Computed values

When Y<sub>2</sub>RhB<sub>10</sub> (space group Pbam) is calculated with DFT-r2SCAN, the imaginary part of the interband dielectric function at 0.5 eV is 17, the imaginary part of the interband dielectric function at 0.75 eV is 13, the imaginary part of the interband dielectric function at 1 eV is 12, the imaginary part of the interband dielectric function at 1.25 eV is 9.7, the imaginary part of the interband dielectric function at 1.5 eV is 11 and the imaginary part of the interband dielectric function at 2 eV is 12.
When TiTa3C4 (space group Pm-3m) is calculated with DFT-r2SCAN, the DOS at E<sub>F</sub> is 0.29 per eV per atom.
We ran r²SCAN+U on CsUCl5 (space group C2/c) and found that its U–Cl nearest-neighbor distance is 2.57 Å and its Cs–Cl nearest-neighbor distance is 3.50 Å.
When RbK2Al3F12 (space group R-3m) is calculated with DFT-r2SCAN, the main component V<sub>zz</sub> of the EFG tensor at Rb is 3.41 ×10²¹ V/m², the EFG asymmetry parameter η at the Rb site is 0.00, the size of the Rb NMR quadrupolar coupling C<sub>Q</sub> is 11.0 MHz, the highest nuclear quadrupole resonance frequency of rubidium is 5.51 MHz, the main component V<sub>zz</sub> of the EFG tensor at K is -1.91 ×10²¹ V/m² and the EFG asymmetry parameter η at the K site is 0.00.
When CuAu-type NaBi is calculated with r²SCAN+rVV10, the DOS at E<sub>F</sub> is 0.32 per eV per atom.
When LaZrAs<sub>2</sub> (space group R-3m) is calculated with DFT-r2SCAN, the G is 56.2 GPa, the Young modulus is 141 GPa, the Poisson ratio (ν) is 0.25, the D<sub>calc</sub> is 6.48 g cm⁻³, the bulk modulus of elasticity is 94.7 GPa and the universal anisotropy index (5G_V/G<sub>R</sub> + K<sub>V</sub>/K<sub>R</sub> − 6) is 1.2.
When NaCeTeS (space group R3m) is calculated with r²SCAN+rVV10, the electron effective mass m* is 19.00 m_0.
We ran DFT-HSE06 on CrPaTe<sub>4</sub> (space group C2/m) and found that its calculated electronic band gap is 1.4 eV.
We ran DFT-r2SCAN on Hf<sub>5</sub>Ru<sub>6</sub>Sb (space group Immm) and found that its mean interband ε″ (800–2500 nm) is 18.
We ran DFT-r2SCAN on SrMgRuGa<sub>2</sub> (space group P4/mmm) and found that its size of the Mg NMR quadrupolar coupling C<sub>Q</sub> is 20.8 MHz, its highest nuclear quadrupole resonance frequency of magnesium is 6.25 MHz, its main component V<sub>zz</sub> of the EFG tensor at Ru is 3.37 ×10²¹ V/m², its EFG asymmetry parameter η at the Ru site is 0.00, its size of the Ru NMR quadrupolar coupling C<sub>Q</sub> is 37.5 MHz and its highest nuclear quadrupole resonance frequency of ruthenium is 11.3 MHz.
When Mo<sub>2</sub>B<sub>3</sub> (space group Cmcm) is calculated with DFT-r2SCAN, the partial DOS of Mo 4d states at E<sub>F</sub> per eV and Mo atom is 0.79 and the partial DOS of B 2p states at E<sub>F</sub> per eV and B atom is 0.094.
When Rb<sub>3</sub>DyCl<sub>6</sub> (space group P2<sub>1</sub>/c) is calculated with r²SCAN+rVV10, the mean atomic volume is 33 Å^3/atom.